Simulation summary

Compound & Space group & System & Theory & Remark & Result \\
\hline
4H-silicon carbide & P63mc, hexagonal & vanadium-for-silicon substitution next to a carbon interstitial, 4H polytype, charge 0, Cs symmetry, local vibrational mode: the 3rd highest of 3, mostly of atoms other than the defect's C, in a phonon gap & DFT-r2SCAN & its lab check passed, but had no case like this & harmonic isotope shift ν(¹³C) − ν(¹²C) for substitution of the defect C atom -2.1 cm-1; Δω_harm (¹²C→¹³C, one C at 1.35 Å from defect C) -11.7 cm-1 \\
wurtzite gallium(III) nitride & P63mc, hexagonal & aluminum-nitrogen pair (Al_Ga–N_i), charge +1, Cs symmetry, local vibrational mode: the 4th highest of 6, shared by the defect's Al and N, in a phonon gap & DFT-r2SCAN & its lab check passed, but had no case like this & Δω_harm (¹⁴N → ¹⁵N at the defect N) -4.8 cm-1; harmonic mode shift Δν on ¹⁵N labelling of one ¹⁴N site 1.27 Å away from the defect N -3.9 cm-1 \\
zinc blende indium(III) phosphide & F-43m, cubic & magnesium-oxygen pair (Mg_In–O_P), charge 0, C3v symmetry, local vibrational mode: the highest of 4, shared by the defect's Mg and O & DFT-r2SCAN & may lie within the host's longitudinal optical band & harmonic wavenumber shift Δν on substituting ¹⁸O for ¹⁶O at the defect's oxygen site -10.6 cm-1; Δω_harm (²⁴Mg → ²⁶Mg at the defect Mg) -2.4 cm-1 \\
HfZrO4 (HZO) & Pc, monoclinic & lanthanum-silicon pair (La_Zr–Si_Hf), polar orthorhombic phase, Hf and Zr in alternate (001) planes, charge -1, C1 symmetry, local vibrational mode: the 3rd highest of 3 & DFT-r2SCAN & its lab check passed, but had no case like this; may lie within the host's longitudinal optical band & Δω_harm (²⁸Si→³⁰Si at defect Si) -3.7 cm-1 \\